| compound | case | functional | remark | quadrupole coupling C_Q of ¹⁷O [MHz] |
|---|---|---|---|---|
| underdense amorphous InGaZnO4 of density 5.24 g/cm³ | O atom (bonded to 3 In and 1 Zn; 3.58 Å from the defect) at interstitial H (charge -1; as H on metal; nearest metals In at 1.8 Å, In at 2.9 Å, Zn at 3.3 Å, In at 3.4 Å and Zn at 3.5 Å) | LAK on r2SCAN geometries | such values missed their lab check; a learned potential made the glass; usually not the lowest form at this charge | 2.61 |